a-InGaZnO4 (low density, 4.75 g/cc), Ga atom (bonded to 4 O; 3.73 Å from the defect) at interstitial H (charge -1; as a hydroxyl; nearest metals Ga at 2.4 Å, Ga at 2.5 Å, Zn at 2.5 Å, Zn at 3.2 Å and In at 3.4 Å)
functional: r²SCAN
remark: such values missed their lab check; a learned potential made the glass; metals trap two of the electrons, and in HSE06 such forms are almost never as stable as charge +1; includes a lasting rearrangement of the glass
⁷¹Ga quadrupole coupling constant (C_Q): 18.0 MHz
electric-field-gradient (EFG) asymmetry η: 0.81

a-Ga2O3, Ga atom (bonded to 5 O; 2.16 Å from the defect) at an O vacancy holding one H (charge -1; as H on metal; the missing O was bonded to 3 Ga; nearest metals Ga at 1.7 Å, Ga at 1.9 Å, Ga at 2.2 Å, Ga at 2.7 Å and Ga at 3.2 Å)
functional: LAK on r2SCAN geometries
remark: such values missed their lab check; a learned potential made the glass; metals trap two of the electrons, and in HSE06 such forms are almost never as stable as charge +1
⁷¹Ga quadrupole coupling constant (C_Q): -17.6 MHz